Simulation summary

- (0 1 0) monoclinic HfZrCN surface (No. 11), 4.9 Å film: GGA-PBE density of states within about 0.2 eV of the Fermi energy 0.409 states/eV per atom
- (1 0 0) monoclinic NiCu5 surface (No. 12), 8.2 Å film: r²SCAN density of states within about 0.2 eV of the Fermi energy 0.427 states/eV per atom
- FeCo2 (I4/mmm), (001) surface, 5.3 Å film: DFT-LDA density of states within about 0.2 eV of the Fermi energy 1.479 states/eV per atom, spin polarization around the Fermi energy -55.95 %, max. atomic spin moment ms 2.271 Bohr magnetons
- (0 1 0) monoclinic Y2AlSnSi2 surface (No. 12), 8.3 Å film: revPBE density of states within about 0.2 eV of the Fermi energy 0.443 states/eV per atom